1. SrLa2O4 in I-42d, (001) surface: r2SCAN meta-GGA surface energy 1.02 J/m2
2. MnNbO4 in P-1, triclinic: r²SCAN+U calculated band gap 1.39 eV
3. WRe8C in R3m, rhombohedral: time-dependent r²SCAN main peak of electron energy loss by TDDFT 28.3 eV
4. BaTiHO2 in P4/mbm, tetragonal: r2SCAN meta-GGA density 5.56 g/cm³, cohesive energy 5.40 eV/atom
5. AgTaS2 in P6_3/mmc, hexagonal: r²SCAN+rVV10 magnetic moment 0.00 μB/atom
6. Fe2Sb2O(CO2)2F14 in P1, triclinic: r²SCAN+U+rVV10 largest atomic moment 3.76 μB, magnetisation 0.00 T, lead of parallel spins over the best other order -218 meV per magnetic atom
7. ordered Mg0.75Zn0.25S in P-43m, cubic: Boltzmann equation in r²SCAN share of the lattice thermal conductivity that is tunnelling between modes at 300 K by the Boltzmann equation in r2SCAN 1.53 %, ratio of the best direction's lattice thermal conductivity to the worst's at 300 K by the Boltzmann equation in r2SCAN 1.00, lattice thermal conductivity in r2SCAN at 300 K in the worst direction 17.7 W/(m K), mean width of the phonons, as a share of their frequency, at 300 K by the Boltzmann equation in r2SCAN 0.78 %, mean lattice thermal conductivity at 300 K by the Boltzmann equation in r2SCAN 17.72 W/(m K)
8. lead diselenide in I4/mcm, tetragonal: G0W0 from HSE06 with spin-orbit coupling inversion energy by G0W0 (negative if inverted) 1.28 eV, margin of the class by G0W0 1.28 eV
9. BaAcC4 in C2/m, monoclinic, wavelength: 633, thickness: 10: r²SCAN, from the optical spectrum plasma energy of the free electrons 3.57 eV
10. BeTe in F-43m, carriers: both: a thermal average over PBEsol's bands (fitted to HSE06's) electrons' conductivity mass on HSE06's bands 0.367 mₑ
11. YMoB4 in Pbam, orthorhombic: HSE06 hybrid DFT complexity factor of the holes in HSE06 4.7, hole mass in HSE06, in the lightest direction 0.25 mₑ, hole mass in HSE06, in the heaviest direction 2.37 mₑ, least vertical distance from the holes' band to the next, near its edge, in HSE06 0.00 eV, assured complexity factor of the holes in HSE06 4.7, assured density-of-states mass of the holes in HSE06 1.47 mₑ
12. ZrSnO4 in Pmn2_1, orthorhombic: r2SCAN meta-GGA density 6.06 g/cm³, energy above competing phases 39 meV/atom, cohesive energy 6.15 eV/atom
13. cupric hexafluorosilicate in P-1, triclinic: r²SCAN+U density 3.93 g/cm³, energy above competing phases -7 meV/atom
14. La2NiIrSi2 in Imm2, orthorhombic: revTPSS magnetic moment 0.00 μB/atom
15. Zn2SnAs2Se in I-4m2: r2SCAN meta-GGA volume 24.4 Å³/atom
16. Mg2CuAgSb2 in I-4c2, tetragonal: r²SCAN+rVV10 formation energy -0.26 eV/atom
17. MgTi4N4 in I4/m: r2SCAN meta-GGA bulk modulus 215 GPa
18. Rb2WO2F4 in P-1: r2SCAN meta-GGA formation energy -2.89 eV/atom
19. BeScAlTiO6 in P21/c: HSE06 hybrid DFT calculated least direct gap 4.47 eV
20. Mg2GeO4 in I-42d: HSE06 hybrid DFT calculated least direct gap 5.16 eV [lab value: Mg2GeO4 (spinel, Fd-3m): optical gap 5.1 eV (film, spectroscopic ellipsometry)]
21. SrDyAlO4 in I4mm, tetragonal: r2SCAN meta-GGA density 6.87 g/cm³
22. NaInTe2 in I-42d, tetragonal, temperature: 300: r2SCAN meta-GGA lattice thermal conductivity along c at 300 K by the Boltzmann equation in r2SCAN 0.71 W/(m K)
23. Na2Si3B12 in P4_2/mmc, tetragonal: r²SCAN+rVV10 volume 9.7 Å³/atom
24. La2GaN3 in C2/c, monoclinic: r2SCAN meta-GGA lattice thermal conductivity along a at 300 K by the Boltzmann equation in r2SCAN 2.72 W/(m K), lattice thermal conductivity along b at 300 K by the Boltzmann equation in r2SCAN 2.64 W/(m K), lattice thermal conductivity along c at 300 K by the Boltzmann equation in r2SCAN 2.81 W/(m K), free path beyond which half of the heat is carried at 300 K by the Boltzmann equation in r2SCAN 30.5 nm, mean lattice thermal conductivity with one isotope of each element at 300 K by the Boltzmann equation in r2SCAN 2.73 W/(m K), share of the heat-carrying phonons' scattering that is by four-phonon collisions at 300 K by the Boltzmann equation in r2SCAN 8.7 %